DFT results

- gaseous SiH2(tBu), name: (tert-butyl)dihydridosilicon: r2SCAN-D4//ωB97X-D3(BJ) (remark: not checked against measurements) IE_v 8.00 eV, adiabatic IP 6.95 eV, vertical electron affinity 0.62 eV, first VDE of the corresponding monoanion 1.65 eV
- N on O's site in amorphous In-Ga-Zn oxide (In:Ga:Zn = 4:1:1), mean over sites, Fermi level at the conduction band minimum, against ½N2 and ½O2: DD-PBE0 (remark: a learned potential made the glass; not checked against measurements, and a related check on crystals missed; a single hole may be bound too weakly) formation energy in charge state 0 4.78 eV
- a-In–Ga–Zn–O with cation ratio In:Ga:Zn = 10:1:1, In atom (neighbours O at 2.08, 2.08, 2.09, 2.20 and 2.21 Å; nearest metal Zn at 3.02 Å; 4.16 Å from the defect) at an O vacancy (charge +1; the missing O was bonded to 2 Ga and 1 Zn; nearest metals Ga at 1.8 Å, Ga at 1.9 Å, Zn at 2.1 Å, Ga at 3.2 Å and In at 3.5 Å): HSE06 on r2SCAN geometries (remark: a learned potential made the glass; it may ionize in a larger cell; this form is never the stable one in HSE06) s contribution to the local spin moment in the PAW sphere 0.006 electrons, p-orbital spin population in the atom's PAW sphere 0.004 electrons, d spin density integrated over the atom's PAW sphere 0.001 electrons
- clean NiAl(110), surface Ni atom (bonded to H, 6 Al and 4 Ni, and to Si of the adsorbate; level with the adsorbate-free surface's top heavy atom; one of 2 alike) beside intact adsorbed SiH2(NMe2)2, coverage 1.08 per nm²: r2SCAN on r2SCAN+rVV10 geometries Bader effective charge of nickel in the ground state -1.37 e, atoms-in-molecules (AIM) charge on Ni with the core vacancy present and its charge counted -0.60 e
- Mn2(CO)10 on the (101) face of low-cristobalite SiO2 bearing 4.9 single silanol groups per nm², coverage 0.61 per nm², intact: r2SCAN+rVV10 (remark: this method missed its lab check) adsorption energy, negative when adsorption is favourable -0.70 eV
- hafnon (HfSiO4), P_O, with the pure elements as reservoirs: rev-vdW-DF2 with HSE06 band edges (remark: not checked against measurements) midgap formation energy 9.07 eV, most stable charge state with the Fermi level at midgap 0.00 e
- A-type La2O3, V_La-H_i complex, charge -2, atom: O with 1 H at 0.97 Å and 3 La at 2.52 to 2.55 Å, 1.0 Å from the defect: HSE06 ΔSCF on r2SCAN geometries (remark: such values missed their lab check) O 1s binding energy shift with respect to the corresponding site in the pristine bulk 1.91 eV, O 1s binding energy minus its site-averaged value in the defect-free lattice 2.04 eV
- ZrO2:Ce (Pca2₁, Ce on 12.5% of cation sites), (111) film at -2% biaxial strain, one quasi-random Zr28Ce4O64 cell: DFT-PBEsol (remark: not checked against measurements) a lattice parameter 5.238 angstrom, b-axis lattice constant 5.074 angstrom, c 5.112 angstrom
- hydrogen interstitial (H_i) in a-In-Ga-Zn-O with In:Ga:Zn = 1:2:1, mean over sites: DFT-HSE06 (remark: a learned potential made the glass; not checked against measurements) lowest single-hop barrier, charge +1, proton hopping to another O 0.79 eV
- SrHfO3 with the perovskite structure, (001) film at 0% biaxial strain, space group Pnma, pseudocubic axes a ≤ b, single domain at 0 K and fixed strain: DFT (LDA) (remark: not checked against measurements) relative permittivity normal to the film between −1 and +1 MV/cm 27.3, out-of-plane polarization change ΔP⊥ under an applied field of 1 MV/cm 2.33 μC/cm², volumetric energy storage density (ESD) at 1 MV/cm applied across the film thickness 1.17 J/cm³
- bare a-InGaZnO4, C atom (in C2H5; bonded to 2 H and C, and to In of the surface) of reacted InEt3 (split into C4H10In (on O) and C2H5 (on In)), coverage 0.86 per nm²: r2SCAN ΔSCF on r2SCAN+rVV10 geometries (remark: not checked against measurements; one small patch, and a learned potential made the glass; other products may be lower) core-level C 1s binding-energy shift (relative to C bonded to 2 H, C and In in gaseous InEt3) 0.61 eV, initial-state part of the C 1s shift (relative to C bonded to 2 H, C and In in gaseous InEt3) 1.74 eV, final-state (screening) part of the C 1s shift (relative to C bonded to 2 H, C and In in gaseous InEt3) -1.13 eV
- Re adatom on a free-standing 1T-SnS2 monolayer with a nearest-neighbour S divacancy across the layer, one vacancy in the top and one in the bottom face: RPBE on r2SCAN+rVV10 geometries (remark: the same calculation in r2SCAN+rVV10 missed its lab check; the top is a crossing of two electronic states; a second code binds it more weakly) energy at the top of the pass-through barrier, relative to the atom far from the sheet -3.86 eV
- Ge, As_Ge-B_Ge complex, in its lowest form at each charge: DD-r2SCAN Ω_rel at q = 0 -21.1 Å³, dE_f/dε for biaxial strain in the (001) plane, tension positive, q = 0 127 meV/%, strain sensitivity of the defect formation energy under [110] uniaxial tensile stress, signed minimum over orientations (q = 0) 61 meV/%, rate of change of the formation energy with uniaxial-stress tensile strain along [110], q = 0, highest value over orientations 63 meV/%
- ordered Hf0.5Zr0.5O2 (space group P-1), Fe_i, an ordered alloy: DFT-r2SCAN (remark: this charge state isn't settled) net atomic charge of Fe from Bader analysis, defect charge state +2 1.17 e, net atomic charge of Fe from Bader analysis, defect charge state +1 0.96 e
- cleavage of the MnO–Cl bond in gas-phase MnOCl: r2SCAN-D4//ωB97X-D3(BJ) (remark: not checked against measurements) 0 K bond dissociation energy 3.53 eV
- clean (0001) facet of Ru, reaction [C4H9S]* + SiH3(NiPr2) → NiPr2* + [C4H9S]SiH3 (SiH3(NiPr2) = (diisopropylamino)silane) at a full inhibitor layer of butanethiol (bound by BuSH → C4H9S* + ½ H2; 5.7 per nm²), 1.57 nm² cell, gas at 10 Pa: transition-state theory on rev-vdW-DF2//r2SCAN+rVV10 (remark: not checked against measurements; from a constrained structure, not a true saddle; with estimated vibrations) log10 of the rate constant from the adsorbed state in s⁻¹ at 250 °C -50.9